Computed values

- rhombohedral Al7As6Sb (R3m, no. 160): PBE0-1/3 calculated widest gap near the Fermi level 2.264 eV, calculated gap between filled and empty levels 2.264 eV
- cubic TiNb3CN3 (Pm-3m, no. 221), P-on-C substitution (PC), 1 in 4: HSE06 hybrid DFT (remark: doubtful: it includes the strain energy of another functional's geometry) substitution energy 2.12 eV